Relaxed structures from a DFT study of Al on Si's site at the C core of the 30° Shockley partial in SiC (F-43m)

They can include metastable forms and reference structures, such as a clean host or a free molecule. Learned potentials proposed many of the starting structures, and made any amorphous part.

The defect in the dipole's cell (AlC288Si287, net moment 1 μB), relaxed in r2SCAN:
576
Lattice="16.4965 -15.1155 0.7512 15.6266 15.1155 -0.6638 0 0 12.3218" pbc="T T T"
C 9.607 7.232 -0.276
Si 20.337 5.35 -0.163
C 20.321 7.224 -0.17
Si 11.402 7.852 -0.194
Si 22.091 7.861 -0.225
C 11.421 9.752 -0.174
C 16.853 2.196 -0.054
Si 18.612 2.832 -0.075
C 13.22 4.708 -0.146
C 18.572 4.713 -0.122
Si 14.998 5.333 -0.123
C 14.985 7.222 -0.134
Si 16.765 7.849 -0.128
C 16.77 9.735 -0.104
Si 13.219 10.37 -0.112
Si 18.548 10.362 -0.121
C 18.566 12.245 -0.067
Si 11.649 0.282 0.043
Si 16.933 0.31 0.033
C 13.264 12.264 -0.044
Si 15.067 12.897 -0.021
Si 9.996 -2.252 0.244
Si 20.629 -2.191 0.185
C 9.999 -0.411 0.174
C 22.519 -5.332 0.318
C 24.32 -2.761 0.337
Si 8.254 -4.812 0.373
Si 24.313 -4.688 0.389
C 8.275 -3 0.378
C 6.462 -5.396 0.457
Si 4.707 -2.232 0.552
Si 26.147 -2.177 0.647
C 4.712 -0.337 0.68
C 31.674 -0.321 0.839
Si 3.037 0.32 0.753
C 26.295 -0.282 0.938
Si 29.924 0.32 0.89
C 3.23 2.212 0.915
Si 5.059 2.817 0.973
Si 26.523 2.902 1.137
C 5.096 4.714 1.057
C 26.545 4.767 1.168
Si 6.903 5.318 1.184
Si 8.707 7.869 1.238
C 7.349 -0.513 1.299
C 8.779 2.136 1.297
C 24.751 2.348 1.258
C 10.521 4.697 1.321
Si 22.992 5.392 1.291
C 22.984 7.253 1.298
Si 10.556 2.797 1.369
Si 21.265 2.85 1.41
C 15.902 4.709 1.426
C 21.235 4.729 1.369
Si 12.308 5.328 1.376
Si 17.674 5.339 1.418
C 12.302 7.224 1.36
C 17.657 7.222 1.408
Si 14.09 7.849 1.402
Si 19.431 7.851 1.381
C 14.103 9.741 1.429
C 19.429 9.728 1.402
Si 15.891 10.368 1.446
C 23.09 -0.309 1.505
C 14.18 2.193 1.469
C 19.515 2.205 1.47
Si 15.946 2.824 1.473
C 15.929 12.259 1.508
Si 17.719 12.894 1.498
C 12.541 -0.328 1.623
C 17.848 -0.319 1.587
Si 9 0.246 1.56
Si 14.282 0.307 1.584
Si 19.596 0.321 1.56
Si 24.726 0.531 1.588
C 14.398 -12.902 1.688
Si 16.187 -12.272 1.669
C 16.231 -10.382 1.729
Si 18.02 -9.756 1.741
Si 16.22 -4.72 1.738
C 16.176 -2.835 1.688
Si 12.61 -2.211 1.708
Si 17.941 -2.204 1.686
Si 12.693 -9.734 1.778
C 12.692 -7.858 1.797
C 18.032 -7.864 1.764
Si 14.467 -7.23 1.765
Si 19.821 -7.241 1.799
C 14.448 -5.349 1.752
C 19.812 -5.347 1.781
Si 10.892 -4.739 1.822
Si 21.597 -4.715 1.83
C 10.864 -2.873 1.792
C 21.557 -2.822 1.767
Si 23.332 -2.164 1.792
C 23.413 -7.882 1.918
Si 9.137 -7.246 1.899
C 9.127 -5.385 1.915
Si 7.359 -2.307 1.858
C 25.219 -5.329 1.963
Si 5.576 -4.764 2.012
C 5.585 -2.898 2.044
Si 27.025 -4.729 2.107
Si 5.79 0.266 2.13
C 27.064 -2.831 2.18
Si 28.884 -2.217 2.257
C 2.176 -0.327 2.284
Si 0.437 0.316 2.327
C 29.026 -0.321 2.408
Si 27.3 0.328 2.494
C 5.982 2.151 2.506
C 27.377 2.226 2.642
Si 25.663 5.39 2.733
Si 7.816 2.734 2.764
Si 23.888 2.953 2.829
C 7.811 4.661 2.759
C 23.878 4.8 2.818
Si 9.604 5.313 2.834
C 9.606 7.227 2.804
C 22.165 2.226 2.948
C 13.218 4.705 2.935
Si 20.34 5.353 2.917
C 14.986 7.223 2.946
C 20.324 7.23 2.911
Si 11.401 7.85 2.887
Si 22.095 7.869 2.855
C 11.419 9.75 2.908
C 11.48 2.179 2.958
C 16.858 2.197 3.026
Si 13.26 2.814 2.986
Si 18.616 2.833 3.004
C 18.575 4.715 2.958
Si 14.998 5.333 2.958
Si 16.767 7.851 2.952
C 16.776 9.74 2.976
Si 13.216 10.369 2.971
Si 18.558 10.367 2.959
C 13.258 12.263 3.041
C 18.597 12.257 3.01
C 15.202 -0.322 3.13
C 20.491 -0.309 3.128
Si 11.582 0.294 3.126
Si 16.948 0.312 3.114
Si 22.222 0.336 3.054
Si 15.058 12.896 3.062
C 17.055 -12.904 3.2
Si 13.532 -12.262 3.249
Si 18.856 -12.275 3.212
C 13.518 -2.844 3.247
Si 15.274 -2.206 3.217
C 9.79 -0.349 3.219
C 13.568 -10.376 3.302
C 18.904 -10.383 3.283
Si 20.703 -9.765 3.337
Si 15.35 -9.748 3.279
C 15.356 -7.862 3.301
Si 17.137 -7.235 3.301
C 11.791 -5.366 3.345
C 17.123 -5.347 3.287
Si 13.555 -4.724 3.295
Si 18.902 -4.721 3.304
C 18.857 -2.832 3.25
Si 9.948 -2.223 3.316
Si 20.628 -2.196 3.268
C 10.034 -7.868 3.412
C 20.721 -7.865 3.354
Si 11.806 -7.236 3.351
Si 22.516 -7.241 3.429
C 22.521 -5.328 3.398
C 24.331 -2.748 3.412
C 6.456 -5.377 3.538
Si 8.221 -4.736 3.458
Si 24.317 -4.682 3.466
C 8.182 -2.828 3.465
Si 4.767 -2.243 3.629
Si 26.179 -2.189 3.722
C 4.934 -0.351 3.728
Si 3.142 0.302 3.812
C 31.651 -0.324 3.929
C 26.419 -0.316 4.034
Si 29.91 0.319 3.98
Si 24.777 0.529 3.965
C 3.256 2.198 3.987
Si 5.074 2.807 4.046
C 5.102 4.709 4.129
Si 26.542 2.908 4.218
C 24.784 2.342 4.346
C 26.553 4.771 4.251
Si 6.907 5.313 4.26
Si 8.707 7.868 4.317
C 8.748 2.124 4.405
C 10.516 4.691 4.405
C 21.236 4.731 4.45
Si 22.993 5.394 4.376
C 12.301 7.221 4.441
C 22.985 7.256 4.379
C 14.184 2.194 4.547
Si 10.549 2.789 4.463
Si 21.265 2.853 4.489
C 15.904 4.71 4.506
Si 12.307 5.325 4.458
Si 17.675 5.34 4.498
C 17.657 7.222 4.489
Si 14.09 7.847 4.483
Si 19.431 7.851 4.462
C 14.105 9.74 4.508
C 19.428 9.728 4.485
Si 15.893 10.368 4.525
C 23.205 -0.271 4.616
Si 14.286 0.306 4.642
Si 19.596 0.323 4.649
C 19.516 2.206 4.552
Si 15.95 2.824 4.552
C 15.933 12.259 4.583
Si 17.724 12.895 4.571
C 12.539 -0.331 4.662
C 17.85 -0.318 4.675
C 14.393 -12.902 4.77
Si 16.182 -12.269 4.751
C 16.229 -10.38 4.811
Si 18.018 -9.751 4.822
C 18.032 -7.86 4.845
Si 14.469 -7.23 4.847
C 14.451 -5.349 4.836
Si 16.222 -4.719 4.82
C 10.862 -2.864 4.838
C 16.179 -2.835 4.772
C 21.576 -2.808 4.846
Si 12.613 -2.214 4.772
Si 17.943 -2.203 4.769
Si 8.933 0.256 4.814
Si 12.698 -9.732 4.86
C 12.696 -7.858 4.88
Si 19.821 -7.236 4.88
C 19.816 -5.34 4.861
Si 10.893 -4.739 4.885
Si 21.603 -4.706 4.909
Si 23.362 -2.146 4.876
C 23.415 -7.886 4.994
Si 9.138 -7.247 4.961
C 9.129 -5.386 4.96
C 25.218 -5.33 5.043
Si 5.575 -4.767 5.104
Si 7.34 -2.297 5.109
Si 27.024 -4.733 5.191
C 5.577 -2.902 5.155
C 27.061 -2.836 5.272
Si 28.881 -2.214 5.345
C 2.197 -0.324 5.327
Si 0.45 0.315 5.384
Si 5.72 0.289 5.374
C 29.01 -0.317 5.511
Si 27.27 0.342 5.579
C 5.954 2.178 5.602
C 7.34 -0.49 5.682
C 27.382 2.231 5.727
C 7.806 4.674 5.84
Si 25.661 5.394 5.811
Si 7.802 2.754 5.866
Si 23.895 2.915 5.891
C 23.885 4.778 5.896
Si 9.603 5.318 5.917
C 9.607 7.23 5.884
Si 22.093 7.863 5.936
C 11.501 2.184 6.036
C 22.166 2.231 6.027
C 13.223 4.71 6.015
C 18.573 4.715 6.039
Si 15.001 5.336 6.038
Si 20.338 5.351 5.997
C 14.986 7.224 6.027
C 20.322 7.226 5.991
Si 11.403 7.849 5.968
Si 16.766 7.851 6.033
C 11.422 9.748 5.988
Si 18.55 10.363 6.04
Si 22.263 0.358 6.115
C 16.856 2.197 6.107
Si 13.27 2.822 6.066
Si 18.614 2.833 6.084
C 16.771 9.737 6.057
Si 13.22 10.368 6.051
C 18.569 12.247 6.093
C 13.266 12.262 6.12
Si 15.069 12.897 6.142
C 15.186 -0.32 6.208
C 20.521 -0.303 6.201
Si 11.67 0.296 6.194
Si 16.94 0.312 6.194
C 17.06 -12.904 6.274
Si 13.536 -12.262 6.332
Si 18.862 -12.276 6.287
C 13.508 -2.839 6.325
C 18.864 -2.828 6.331
Si 15.268 -2.205 6.297
Si 20.637 -2.191 6.344
C 9.977 -0.364 6.255
C 13.57 -10.376 6.384
C 18.906 -10.384 6.357
Si 20.705 -9.768 6.413
Si 15.351 -9.747 6.361
C 15.358 -7.861 6.383
C 20.721 -7.867 6.432
Si 11.802 -7.23 6.43
Si 17.139 -7.233 6.382
C 11.782 -5.357 6.422
C 17.126 -5.346 6.369
Si 13.55 -4.72 6.374
Si 18.905 -4.718 6.384
Si 9.995 -2.251 6.391
C 10.026 -7.853 6.493
Si 22.515 -7.242 6.506
C 22.519 -5.33 6.477
Si 8.256 -4.811 6.533
Si 24.314 -4.688 6.547
C 8.276 -2.993 6.529
C 24.322 -2.758 6.497
C 6.465 -5.392 6.618
Si 4.71 -2.232 6.715
Si 26.152 -2.191 6.799
C 4.737 -0.337 6.828
Si 3.051 0.319 6.909
C 31.68 -0.322 7.006
C 26.311 -0.291 7.085
Si 29.932 0.319 7.052
C 3.235 2.211 7.074
Si 5.062 2.82 7.136
C 5.097 4.717 7.215
Si 26.542 2.906 7.291
C 26.548 4.767 7.329
Si 6.904 5.325 7.342
C 7.375 -0.497 7.42
C 24.766 2.337 7.427
Si 8.707 7.87 7.398
C 8.784 2.148 7.463
Si 10.564 2.806 7.538
C 10.525 4.704 7.483
C 21.236 4.731 7.53
Si 12.312 5.331 7.539
Si 22.994 5.392 7.451
C 12.304 7.226 7.522
C 22.986 7.254 7.46
Si 19.432 7.854 7.542
Si 24.757 0.528 7.612
C 14.183 2.196 7.63
C 19.517 2.206 7.631
Si 15.948 2.826 7.634
Si 21.264 2.854 7.567
C 15.904 4.711 7.587
Si 17.675 5.341 7.578
C 17.658 7.224 7.569
Si 14.092 7.85 7.564
C 14.105 9.742 7.59
C 19.432 9.732 7.562
Si 15.893 10.369 7.608
C 17.852 -0.317 7.749
C 23.133 -0.298 7.704
Si 9.022 0.262 7.726
Si 14.284 0.308 7.737
Si 19.601 0.323 7.721
C 15.933 12.259 7.669
Si 17.723 12.895 7.66
Si 16.19 -12.271 7.831
C 16.178 -2.834 7.85
Si 17.944 -2.203 7.847
C 12.544 -0.326 7.766
C 14.402 -12.902 7.851
C 16.232 -10.382 7.891
Si 18.021 -9.755 7.903
Si 12.697 -9.732 7.939
C 18.033 -7.863 7.925
Si 14.468 -7.229 7.926
C 14.45 -5.348 7.914
C 19.814 -5.344 7.942
Si 16.222 -4.718 7.899
C 10.864 -2.866 7.936
C 21.566 -2.817 7.929
Si 12.611 -2.209 7.863
C 12.693 -7.857 7.958
Si 19.822 -7.239 7.96
Si 10.892 -4.734 7.976
Si 21.6 -4.714 7.99
Si 7.366 -2.295 8.012
Si 23.346 -2.175 7.962
C 23.413 -7.877 8.072
Si 9.137 -7.241 8.06
C 9.126 -5.378 8.075
C 25.219 -5.329 8.123
Si 5.579 -4.759 8.174
C 5.592 -2.891 8.203
Si 27.025 -4.732 8.268
C 27.062 -2.831 8.34
Si 5.808 0.279 8.283
Si 28.883 -2.219 8.418
C 2.189 -0.326 8.442
Si 0.445 0.315 8.488
C 29.018 -0.322 8.569
Si 27.3 0.341 8.648
C 5.989 2.161 8.663
C 27.382 2.23 8.802
Si 7.828 2.765 8.936
C 7.806 4.687 8.906
Si 25.664 5.391 8.892
Si 23.878 2.947 8.987
C 23.881 4.792 8.977
Si 9.605 5.322 8.995
C 9.608 7.235 8.964
Si 11.403 7.854 9.049
Si 22.095 7.873 9.015
C 11.485 2.186 9.117
C 22.16 2.23 9.11
Si 13.259 2.817 9.148
C 13.221 4.709 9.096
C 18.574 4.716 9.119
Si 14.999 5.335 9.119
Si 20.339 5.355 9.077
C 14.987 7.224 9.107
C 20.324 7.231 9.071
Si 16.768 7.852 9.114
C 16.777 9.74 9.137
C 11.42 9.755 9.069
Si 13.217 10.37 9.132
Si 18.56 10.368 9.121
Si 22.218 0.35 9.223
C 16.857 2.198 9.186
Si 18.614 2.834 9.164
C 13.257 12.265 9.202
C 18.6 12.259 9.171
Si 15.059 12.896 9.223
C 9.845 -0.357 9.297
C 15.195 -0.321 9.288
C 20.497 -0.309 9.29
Si 11.583 0.294 9.275
Si 16.943 0.312 9.273
C 17.058 -12.904 9.361
Si 13.539 -12.26 9.41
Si 18.859 -12.276 9.374
C 18.905 -10.384 9.443
Si 15.351 -9.747 9.441
C 17.123 -5.346 9.449
C 13.515 -2.841 9.405
C 18.859 -2.831 9.412
Si 15.271 -2.205 9.377
Si 20.63 -2.197 9.43
C 13.569 -10.375 9.463
Si 20.705 -9.765 9.497
C 15.357 -7.861 9.462
C 20.721 -7.865 9.514
Si 11.805 -7.232 9.511
Si 17.138 -7.234 9.462
C 11.789 -5.36 9.503
Si 13.553 -4.721 9.454
Si 18.903 -4.72 9.466
Si 9.952 -2.199 9.466
C 10.033 -7.867 9.572
Si 22.516 -7.242 9.589
C 22.52 -5.329 9.559
Si 8.22 -4.72 9.622
Si 24.316 -4.69 9.629
C 8.182 -2.804 9.627
C 24.326 -2.756 9.578
C 6.458 -5.373 9.698
Si 4.774 -2.243 9.792
Si 26.167 -2.201 9.877
C 4.952 -0.35 9.885
Si 3.154 0.302 9.973
C 31.649 -0.323 10.088
Si 29.907 0.321 10.14
C 3.259 2.198 10.148
C 26.373 -0.31 10.163
Si 5.077 2.806 10.208
Si 24.752 0.528 10.261
C 5.104 4.71 10.289
Si 26.545 2.909 10.377
C 26.549 4.769 10.41
Si 6.908 5.319 10.419
C 8.731 2.214 10.524
C 24.777 2.333 10.503
Si 22.99 5.395 10.536
C 22.984 7.255 10.537
Si 8.708 7.87 10.479
Si 10.525 2.797 10.611
C 10.523 4.705 10.564
C 21.233 4.731 10.61
Si 12.307 5.33 10.618
C 12.304 7.227 10.602
C 17.656 7.221 10.65
Si 14.091 7.849 10.644
Si 19.429 7.85 10.624
C 19.426 9.724 10.647
C 14.181 2.193 10.708
C 19.511 2.206 10.711
Si 15.946 2.823 10.713
Si 21.258 2.855 10.654
C 15.903 4.709 10.667
Si 17.674 5.339 10.659
C 14.106 9.742 10.669
Si 15.894 10.368 10.686
C 15.934 12.259 10.743
Si 17.725 12.896 10.732
C 12.532 -0.33 10.824
C 17.841 -0.319 10.831
C 23.19 -0.277 10.785
Si 14.276 0.306 10.805
Si 19.586 0.322 10.81
C 14.393 -12.901 10.932
Si 16.184 -12.269 10.912
C 16.174 -2.835 10.932
Si 12.605 -2.21 10.933
Si 17.939 -2.204 10.929
C 16.229 -10.38 10.971
Si 18.019 -9.752 10.983
Si 12.697 -9.731 11.021
C 12.693 -7.856 11.041
C 18.033 -7.861 11.006
Si 14.467 -7.229 11.008
Si 19.822 -7.237 11.041
C 14.448 -5.348 10.996
C 19.815 -5.342 11.023
Si 10.889 -4.731 11.044
Si 16.22 -4.719 10.981
C 10.857 -2.86 10.996
C 21.573 -2.81 11.01
Si 23.36 -2.16 11.047
Al 8.911 0.259 10.964
Si 9.136 -7.244 11.12
C 9.126 -5.382 11.12
Si 21.602 -4.71 11.072
C 23.415 -7.881 11.155
C 25.218 -5.329 11.205
Si 5.572 -4.769 11.265
C 5.571 -2.912 11.316
Si 7.33 -2.277 11.295
Si 27.022 -4.729 11.352
C 27.055 -2.826 11.431
Si 28.875 -2.213 11.504
C 2.197 -0.323 11.485
Si 0.449 0.315 11.542
Si 5.717 0.284 11.556
C 28.988 -0.314 11.663
Si 27.246 0.35 11.76
C 5.946 2.179 11.765
C 7.283 -0.518 11.929
C 27.373 2.234 11.888
Si 7.799 2.758 11.999
C 7.8 4.684 12.006
Si 25.657 5.393 11.974
Si 23.882 2.917 12.068
C 23.88 4.779 12.052
Si 9.601 5.318 12.075
C 11.488 2.178 12.192
C 22.156 2.227 12.184
Si 13.258 2.816 12.223
Si 22.24 0.348 12.291
C 17.06 -12.905 12.434
Si 18.862 -12.277 12.447
C 15.178 -0.321 12.371
C 20.5 -0.305 12.353
Si 13.531 -12.261 12.494
C 13.567 -10.376 12.544
C 18.907 -10.385 12.518
Si 15.35 -9.748 12.522
C 15.357 -7.862 12.543
Si 17.138 -7.235 12.543
C 17.123 -5.347 12.529
Si 13.547 -4.719 12.535
Si 18.902 -4.72 12.546
C 13.503 -2.838 12.487
C 18.858 -2.831 12.49
Si 15.263 -2.205 12.458
Si 20.707 -9.77 12.574
C 20.722 -7.869 12.594
Si 11.799 -7.228 12.591
C 11.779 -5.354 12.584
C 10.024 -7.854 12.652
Si 22.516 -7.244 12.67
